| Formula | Space group | Method | Remark | Mixing energy relative to Pt3Pd2 and Pt3Li2 in the R-3m structure [meV/atom] |
|---|---|---|---|---|
| monoclinic Pt-Li-Pd compound Pt6Li3Pd | Pm, no. 6 | DFT-LDA | doubtful: it includes the strain energy of another functional's geometry | -9.475 |